Calculated properties

PBE0-D3(BJ)/SMD//B3LYP-D4 predicts that water attack on the Si-O bond of Si(OH)F₂-OH, assisted by H₃PO₄, in aqueous solution (microsolvated by 3 extra waters, 1 mol/L etchant, associative route) (remark: this method missed its lab check; in ωB97M-V/SMD it lies below a neighboring minimum, so is no barrier from that side) has a Gibbs energy of the third transition state relative to the separated reactants (H transfer, 25 °C) of 22.1 kJ/mol.

r²SCAN-D4/SMD//B3LYP-D4 predicts that Ge–O bond cleavage in Ge(OH)₃-OGe(OH)₃ (a cluster model of GeO₂) by H₃PO₄ in aqueous solution (microsolvated by 6 extra waters, 1 mol/L etchant, associative route) (remark: this method missed its lab check; no saddle was found, so a constrained structure stands in for it) has a Gibbs energy of the third transition state relative to the separated reactants (Ge-O breaks, 25 °C) of 27.4 kJ/mol.